When Cu3Au-type Pt$_{3}$Ni (sheared by +6.75% between the [110] and [001] axes) is calculated with r2SCAN, the lowest optical phonon at the zone centre (negative if imaginary) is 103.1 cm⁻¹.